Formula, System, Method, Remark, Initial-state In 1s binding-energy shift (relative to its element's mean in the defect-free film) [eV], Initial-state In 1s binding-energy shift (relative to the same atom without the defect) [eV]
amorphous InGaZnO4 of low density (4.75 g/cm³), "In atom (neighbours O at 2.09, 2.16, 2.19 and 2.27 Å; H at 1.79 Å; nearest metal Ga at 2.99 Å; 1.79 Å from the defect) at an O vacancy holding two H (charge 0; as two H on metals; the missing O was bonded to 2 In, 1 Ga and 1 Zn; nearest metals In at 2.0 Å, Ga at 2.3 Å, In at 2.5 Å, Zn at 2.5 Å and Zn at 3.4 Å)", r2SCAN meta-GGA, not checked against measurements; a learned potential made the glass; with the core hole its sign may differ, 0.44, 0.09